{"formula": "Rh2LiSi", "sg": "Immm, No. 71", "xc": "TM", "density of states N(E) averaged over approximately E_F ± 0.4 eV [states/eV per atom]": 0.250}
{"formula": "Sc2Sb", "sg": "P4/nmm, No. 129", "xc": "HSEsol", "density of states N(E) averaged over approximately E_F ± 0.4 eV [states/eV per atom]": 0.633}
{"formula": "VSiGe", "sg": "P3212, No. 153", "xc": "optB88-vdW", "density of states N(E) averaged over approximately E_F ± 0.4 eV [states/eV per atom]": 0.496}
{"formula": "β-Nb2C", "xc": "HSE", "density of states N(E) averaged over approximately E_F ± 0.4 eV [states/eV per atom]": 0.340}